Calculated properties

third transition state (TS3) in the mechanism by which H3PO4 breaks the Y–O bond of YF2(H2O)-OY(OH)2(H2O) (a cluster representing Y2O3) in water, 3 further explicit waters, etchant at 1 mol/L, a path on which the metal first binds the new group; at this point: Y-O breaks
functional: B3LYP-D4/C-PCM
r(Y–O_leaving): 3.129 Å
magnitude of the imaginary frequency ν‡: 89 cm^-1

hydroxylated monoclinic ZrO2(-111) with 4.5 bridging OH/nm², reaction O-Zr(C5H5)(NMe2)2* → O-ZrH(C5H5)(NMe2)* + MeN=CH2 (β-hydride elimination; following O-H* + ZrCp(NMe2)3 → O-Zr(C5H5)(NMe2)2* + HNMe2; the grafted Zr is bonded to two O of the surface), 1.33 nm² cell
functional: r2SCAN+rVV10
Zr-H bond length of the newly formed bond in the product: 1.95 Å